DFT results

tetragonal Sr2Au4Ge3Bi in P-4m2, No. 115 by r2SCAN meta-GGA => 5d orbital population per Au atom (occupied states) 9.7, mean energy of the filled gold 5d states measured from the Fermi level -4.92 eV, 4s orbital population per Ge atom (occupied states) 1.7, mean energy of the filled germanium 4s states measured from the Fermi level -8.41 eV, 4p orbital population per Ge atom (occupied states) 3.2, mean energy of the filled germanium 4p states measured from the Fermi level -3.11 eV
trigonal CsYVCl6 in P312, No. 149 by r²SCAN+U+rVV10 => 5p orbital population per Cs atom (occupied states) 6.0, Cs 5p-band center vs. VBM (occupied states) -7.99 eV, 4d orbital population per Y atom (occupied states) 1.6, 3d orbital population per V atom (occupied states) 3.6, V 3d-band center vs. VBM (occupied states) -0.83 eV, 3p orbital population per Cl atom (occupied states) 5.5